Computed values

With HISS, we obtain for a near-interface O vacancy with 2 Y replacing 2 adjacent Hf, for monoclinic HfO2(001) on amorphous SiO2 (within monoclinic HfO2, 0.7 Å away from interface no. 1) (remark: one site in one model; the same calculation in HSE06 missed its lab check) an Et − EV (0/-1, m-HfO2) of 5.81 eV.